Computed values

crystal	space group	system	method	theoretical direct gap Eg,dir [eV]
(100)-oriented ordered AlP0.5As0.5 surface	P-4m2, #115	film 17.9 angstroms in thickness	LDA	1.344